{"compound": "MgAg₂In", "space_group": "Fm3̄m, cubic", "method": "GGA-PBEsol", "volume [Å³/atom]": 18.3}
{"compound": "Ti₃Mo₃Co₇", "space_group": "R3m, rhombohedral", "system": "+1.5% biaxial strain parallel to (112̄0)", "method": "MACE-MPA-0 (machine-learned potential)", "energy relative to the unstrained cell [meV/atom]": 4.830, "mean in-plane stress, positive in tension [GPa]": 3.914}
{"compound": "In₅Al₃P₄As₄", "space_group": "Cm, monoclinic", "method": "PBE+D3(BJ)", "volume [Å³/atom]": 24.9}
{"compound": "Ta₃NbS₄Se₄", "space_group": "P3m1, trigonal", "method": "GGA-PBEsol", "remark": "doubtful", "density of states within about 0.4 eV of the Fermi level [states/eV per atom]": 0.655}
{"compound": "BaSrF₂Cl₂", "space_group": "Imma, orthorhombic", "method": "r2SCAN+D4", "computed smallest direct gap [eV]": 6.220}
{"compound": "In₂ScAlN₄", "space_group": "P3m1, trigonal", "method": "GGA-PBEsol", "volume [Å³/atom]": 13.9}
{"compound": "Hf₂SnO₆", "space_group": "Immm, orthorhombic", "method": "rSCAN", "remark": "doubtful", "mean electron effective mass [m_e]": 0.72}
{"compound": "cubic CsMnF₃", "method": "PET-OMat-S (machine-learned potential)", "bulk modulus [GPa]": 57}
{"compound": "Cr₂MoO₉", "space_group": "P4/mmm, tetragonal", "method": "GGA-PBEsol", "remark": "doubtful", "density of states within about 0.4 eV of the Fermi level [states/eV per atom]": 0.481}
{"compound": "SrHg", "space_group": "Pm3̄m, cubic", "method": "r²SCAN", "remark": "without LO-TO splitting", "highest zone-center phonon frequency [cm-1]": 87}
{"compound": "PbF₄", "system": "two-dimensional crystal", "method": "PET-OMat-S (machine-learned potential)", "lowest optical phonon at the zone centre (negative if imaginary) [cm⁻¹]": 86.05}
{"compound": "SrAg₂ZrSn₂", "space_group": "R3m, rhombohedral", "system": "+1.6% biaxial strain parallel to (0001)", "method": "GGA-PBEsol", "strain normal to the (0001) plane [%]": -1.730}